crystal  space group  case  method  result
Zn2Fe3CrO8  R-3m  neutral O vacancy, O-rich  r2SCAN+U  defect formation energy 4.4 eV
Ru3Rh13  Amm2  -  r2SCAN  modulus of rigidity 175 GPa; elastic modulus (E) 437 GPa